compound, space group, case, method, remark, result
Heusler FeCo2Ga, -, "Mo substituting for Fe, 1 out of 8", DFT (PBEsol), -, DOS within ~0.4 eV of E_F 0.610 states/eV per atom; near-E_F spin polarization -17.49 %; net spin magnetization integrated over the cell 37.62 Bohr magnetons; maximum spin magnetic moment on a single atom 2.806 Bohr magnetons
B2 CoAl, Pm-3m, -, HSE06 hybrid DFT, -, DOS within ~0.4 eV of E_F 0.254 states/eV per atom
orthorhombic W4CoCuAl10, Pmmm, "Ge substituting for Al (next to 6 Al, 1 Co, 1 Cu and 4 W), x_Ge = 5%", HSE06 hybrid DFT, -, DOS within ~0.4 eV of E_F 0.134 states/eV per atom; near-E_F spin polarization -9.33 %; net spin magnetization integrated over the cell 3.875 Bohr magnetons; maximum spin magnetic moment on a single atom 1.904 Bohr magnetons
orthorhombic ZrCoGa2, Cmcm, "neutral Ga antisite on the Co site, simulation box of 32 atoms", r²SCAN+rVV10, -, DOS within ~0.4 eV of E_F 0.368 states/eV per atom
hexagonal Mg5Ni, P-62m, "Co substituting for Ni, 1 out of 6", LAK, -, DOS within ~0.4 eV of E_F 0.433 states/eV per atom; near-E_F spin polarization -8.16 %; maximum spin magnetic moment on a single atom 2.018 Bohr magnetons
tetragonal ordered Ba0.5Sr0.25Ca0.25, P4mm, "neutral interstitial Ba, simulation box of 32 atoms", DFT (PBEsol), -, DOS within ~0.4 eV of E_F 1.390 states/eV per atom
monoclinic Zr5Ru, C2/m, -, r2SCAN meta-GGA, -, DOS within ~0.4 eV of E_F 1.085 states/eV per atom
tetragonal ordered IrGa0.75Al0.25, P4/mmm, "neutral interstitial He atom, simulation box of 32 atoms", MS-PBEl, doubtful, DOS within ~0.4 eV of E_F 0.257 states/eV per atom
trigonal ordered Hf0.5Ti1.5Al, P-3m1, -, WC+SOC, -, DOS within ~0.4 eV of E_F 1.019 states/eV per atom
ScHfPt4In2, P-6m2, "neutral In-on-Pt antisite (next to 1 Hf, 3 In, 4 Pt and 3 Sc), 32-atom cell", r²SCAN+SOC, -, DOS within ~0.4 eV of E_F 0.418 states/eV per atom
monoclinic ScHf3Al8, Cm, -, HISS, -, DOS within ~0.4 eV of E_F 0.261 states/eV per atom
rhombohedral Sr2Pt3Sn, R-3m, "K substituting for Sr, 1 out of 8", OFR2, -, DOS within ~0.4 eV of E_F 0.429 states/eV per atom
monoclinic PtPd2Te4Se2, Cm, -, DFT-LDA, "doubtful: the average over energy may be far from the value at the Fermi level itself, and can even change the other way", DOS within ~0.4 eV of E_F 0.418 states/eV per atom
orthorhombic La2IrSn8, Cmmm, -, BEEF-vdW, -, DOS within ~0.4 eV of E_F 0.457 states/eV per atom
TiCu2Ga, Fm-3m, "Zn substituting for Cu, 1 in 16", DFT (PBEsol), -, DOS within ~0.4 eV of E_F 0.458 states/eV per atom
rhombohedral Sc8As3SeS4, R-3m, "I substituting for S (site 1 of 2), 1 out of 8", r²SCAN+SOC, -, DOS within ~0.4 eV of E_F 0.464 states/eV per atom
tetragonal Ti6Rh8NiPd, I4/mmm, -, r2SCAN meta-GGA, "doubtful: the average over energy may be far from the value at the Fermi level itself, and can even change the other way", DOS within ~0.4 eV of E_F 0.674 states/eV per atom
tetragonal Sr2Pd4CuSi3, P-4m2, "Ga substituting for Si (4-fold site), 1 out of 12", DFT (PBEsol), -, DOS within ~0.4 eV of E_F 0.504 states/eV per atom
C15 TaV2, Fd-3m, "Hf substituting for V, 1 in 16", DFT (PBEsol), -, DOS within ~0.4 eV of E_F 1.214 states/eV per atom
L12 CrPt3, Pm-3m, "Au substituting for Pt, 1 out of 24", DFT (PBEsol), -, DOS within ~0.4 eV of E_F 1.054 states/eV per atom; near-E_F spin polarization 62.76 %; net spin magnetization integrated over the cell 21.26 Bohr magnetons; maximum spin magnetic moment on a single atom 2.765 Bohr magnetons
tetragonal Rh2AuIn, P4/mmm, "Ga substituting for Au, x_Ga = 25%", DFT-LDA, -, DOS within ~0.4 eV of E_F 0.766 states/eV per atom
orthorhombic La2RhCo3As4, C222, "Ru substituting for Co (5-fold site), 1 out of 9", r2SCAN meta-GGA, -, DOS within ~0.4 eV of E_F 0.568 states/eV per atom; near-E_F spin polarization -2.00 %; net spin magnetization integrated over the cell 3.893 Bohr magnetons; maximum spin magnetic moment on a single atom 1.444 Bohr magnetons
tetragonal Mg2Rh5ZnB2, P4/mbm, "Ag substituting for Mg, 1 out of 8", r2SCAN meta-GGA, -, DOS within ~0.4 eV of E_F 0.333 states/eV per atom
CoAl5, P-3m1, "Ge substituting for Al (site 2 of 3), 1 in 20", TM, -, DOS within ~0.4 eV of E_F 0.495 states/eV per atom; near-E_F spin polarization -16.41 %; net spin magnetization integrated over the cell 2.063 Bohr magnetons; maximum spin magnetic moment on a single atom 0.624 Bohr magnetons
trigonal BaIr2O6, P-31m, -, HSE06 hybrid DFT, -, DOS within ~0.4 eV of E_F 0.145 states/eV per atom
hexagonal La2CuAl3, P6_3/mmc, -, HSE06 hybrid DFT, -, DOS within ~0.4 eV of E_F 0.436 states/eV per atom
orthorhombic Ti4NiAl7, Immm, -, HSE06 hybrid DFT, -, DOS within ~0.4 eV of E_F 0.359 states/eV per atom
trigonal La3Pd2CuAl3, P31m, -, TASK, -, DOS within ~0.4 eV of E_F 0.444 states/eV per atom
tetragonal SrRh2SiGe, I4mm, -, GAM, -, DOS within ~0.4 eV of E_F 0.394 states/eV per atom
Ti2Sn3SSe9, P1, "Bi substituting for Se (site 6 of 9), 1 in 18", HSE12s, -, DOS within ~0.4 eV of E_F 0.114 states/eV per atom
Mg2Si, P-62m, -, DFT (PBEsol), -, DOS within ~0.4 eV of E_F 0.250 states/eV per atom
TiMo2W3PtAl, P1, -, HSE06 hybrid DFT, -, DOS within ~0.4 eV of E_F 0.626 states/eV per atom; modulus of rigidity (Hill average) 120.4 GPa; Hill Young's modulus E_H 312.9 GPa; highest Γ-point phonon frequency of the simulation cell 359.5 cm^-1; Poisson's ratio (Hill) 0.299; longitudinal wave velocity of the polycrystalline aggregate 5.541 km/s